{"compound": "In3NaP2S2", "space_group": "P-4m2", "method": "HSE06", "D_calc [g/cm³]": 3.880, "mean nearest-neighbor separation [angstrom]": 2.549, "a-axis lattice constant [angstrom]": 4.121, "c [angstrom]": 12.44, "average distance from the S site to its 4 nearest neighbors [angstrom]": 2.627}